{"formula": "low cristobalite (silicon(IV) oxide)", "xc": "non-SCC DFTB (tight binding)", "energy per atom referenced to the P6522 structure [meV per atom]": -20.04}